| Crystal | Symmetry | System | Functional | Remark | Result |
|---|---|---|---|---|---|
| InP (indium phosphide) | - | O_P–V_In pair, charge -2, C3v symmetry, local vibrational mode: the highest of 2, 2-fold degenerate | RPBE at r2SCAN's lattice | the cell may be too small | harmonic vibrational frequency (64-site supercell, single k-point) 403 1/cm |
| amorphous In-Ga-Zn oxide (In:Ga:Zn = 1:1:4) | - | O atom (bonded to 1 Ga and 3 Zn; 3.90 Å from the defect) at an O vacancy with one H 3.0 Å away (charge -1; as H on metal; the missing O was bonded to 1 In and 2 Zn; the metals nearest to the vacant site are In at 1.5 Å, Zn at 1.7 Å, Zn at 2.6 Å, Ga at 3.1 Å and Zn at 3.1 Å) | HSE06 on r2SCAN geometries | such values missed their lab check; a learned potential made the glass; metals trap two of the electrons, and in HSE06 such forms are almost never as stable as charge +1 | NQCC C_Q for ¹⁷O -2.62 MHz |
| adsorbed HCOOH → adsorbed HCOO + adsorbed H on Ru(0001) bearing 1.3 adsorbed chd per nm² | - | 1.59 nm² cell, chd: 1,3-cyclohexadiene | harmonic transition-state theory on RPBE//rev-vdW-DF2 | the search may have missed a lower arrangement of the layer; any barrier to entering the layer is left out | log10 γ (reaction probability per gas-phase collision with the surface, no blocking by the layer, 300 °C) -4.6 |
| hydroxylated α-Al2O3(1-102), with 4.1 terminal OH and 4.1 bridging OH per nm², after replacing 5.8 OH per nm² by Cl | - | surface area of 1.22 nm² per cell | r2SCAN+rVV10 | a rebuilt layer, which a real surface needn't reach; the starting surface has a lower form | valence band maximum of the slab's upper half relative to vacuum -8.01 eV; LUMO energy of the top half of the slab with respect to the vacuum level -2.64 eV |
| an extra Ge atom in organosilicate glass (SiCOH) with one methyl group to three Si | - | charge 0, mean over cells | HSE06 on r2SCAN geometries | not checked against measurements; the glass is a bond-switching model | barrier to diffuse 10 Å from its lowest-energy site 2.77 eV |
| silicon nitride wet-etch step in which H2O cleaves the Si-N bond of the model cluster Si(NH2)2(OH)-NHSiH3 in aqueous solution | - | associative reaction in pure water with 2 more waters included explicitly | LC-ωPBE-D3(BJ)/SMD//B3LYP-D4 | this method missed its lab check; the change with temperature is unreliable; ωB97M-V's Si-N barriers are far below those from measured etch rates | per-bond log10 TST rate (rate in s⁻¹) in water alone at T = 80 °C 2.8; per-bond log10 TST rate (rate in s⁻¹) in water alone at T = 160 °C 2.9 |
| amorphous oxide of In and Zn in the atomic ratio 1:2 | - | O atom (bonded to 1 In and 3 Zn; 4.00 Å from the defect) at an O vacancy holding two H (charge 0; as two H on metals; the missing O was bonded to 1 In and 3 Zn; nearest metals Zn at 1.9 Å, Zn at 2.0 Å, In at 2.1 Å, Zn at 2.7 Å and Zn at 2.9 Å) | r2SCAN | not checked against measurements; a learned potential made the glass; with the core hole its sign may differ | O 1s XPS binding energy shift (initial-state approximation) referenced to the mean of all O sites in the defect-free film -0.08 eV; O 1s binding energy shift in the initial-state approximation, relative to the same atom without the defect -0.04 eV |
| h-boron nitride | #194 | Be_B–V_B pair, at the measured lattice, charge -1, spin 1/2, about C1 symmetry, nucleus: B with 3 N at 1.39 to 1.45 Å, 1.39 Å from the atom with the most spin | HSE06 | - | ¹¹B nuclear quadrupole coupling eQV_zz/h 3.60 MHz; quadrupole asymmetry parameter 0.18; local spin population from Voronoi analysis 0.006 electrons; PAW-sphere s spin population of the atom -0.002 electrons; l = 1 component of the spin population in the atom's PAW sphere -0.005 electrons |